Task: estimate the r²SCAN result for ordered Mg$_{0.25}$Cd$_{0.25}$Zn$_{0.5}$O (space group No. 119).
Answer: length of lattice vector a 4.427 angstrom and lattice parameter c 8.656 angstrom